DFT results

Compound & Space group & System & Method & Remark & Mean electron mass [m_e] \\
\hline
Ga₃AlPAs₃ & Amm2 & uniaxial strain ∥ [010]: +0.8% & LDA & - & 0.07 \\
yttrium orthotantalate (YTaO₄) & P2₁/c & - & r²SCAN & - & 0.67 \\
Sr2PbTi3O9 & P4/mmm & - & r²SCAN & - & 0.66 \\
Cd₂SeS & Pmn2₁ & +1.5% (001) biaxial strain & GGA-PBE & - & 0.08 \\
YLuSi2O7 & C2 & +2% uniaxial strain along [001] & LAK & - & 0.50 \\
YSc₂InN₄ & I4̄m2 & - & LDA & - & 0.26 \\
PbZnSeTe & P3m1 & same cell size and shape as PbCdSeTe & GGA-PBEsol & - & 0.17 \\
ScAl2GaO6 & R3 & +3.38% shear strain between [1-100] and [0001] & r²SCAN & - & 0.49 \\
HfSn₃O₈ & P2 & - & optB88-vdW & - & 0.27 \\
TiSi₄C₅ & R3m & +2% (0001) biaxial strain & mBJ & - & 0.75 \\
Zn₂SSe & Cm & - & revTPSS & - & 0.15 \\
hafnium zirconate (HfZrO₄) & P2₁/m & - & GGA-PBEsol & - & 0.81 \\
MgZn₃O₄ & Pmm2 & - & GGA-PBEsol & - & 0.21 \\
inverse spinel magnesium gallium oxide & Imma & uniaxial strain ∥ [001]: +0.75% & GGA-PBE & doubtful: the differences between the cells may be largely numerical noise or rounding & 0.25 \\
AlTaO4 & Pbcn & +1% biaxial strain in the (001) plane & LDA & - & 0.86 \\
SnGe3O8 & Cmmm & -3% uniaxial strain along [001] & GGA-PBEsol & - & 0.19 \\